Computed values

Compound; Space group; Case; Theory; Remark; Result
rubidium copper fluoride (Rb₂CuF₅); P4/mmm; -; SevenNet-l3i5 (machine-learned potential); not the ground state; energy of formation -2.2 eV per atom
Ca₂SiSe₅; Cm; -; DFT (r2SCAN); -; "transverse speed of sound in a polycrystal 1.668 km/s; elastic Debye temperature 187.0 K"
ordered Sn₀.₄Ge₀.₃Si₀.₃; R3m; -; DFT (PBEsol); -; energy of formation 0.1 eV per atom
RbTlCuAuI₄; C2; +1% uniaxial strain along [100]; HSE12s; doubtful: the k-points may have missed a band edge, or a crossing of bands; calculated band gap 3.8 eV
CsNaMoCl6; P312; -; DFT (r2SCAN); -; net moment 0.2 μB per atom
Ti3Ru4Ta; Pmmm; -; DFT (PBEsol); -; energy of formation -0.7 eV per atom
CuInSn intermetallic; P4₂/mmc; -; vdW-DF3-opt1; doubtful: it includes the strain energy of another functional's geometry; energy relative to the F-43m structure -1.85 meV/atom
Ca₃ZnAl₃Sn₂ intermetallic; P6̄2m; -; optB88-vdW; -; density of states within about 0.2 eV of the Fermi level 0.363 states/eV per atom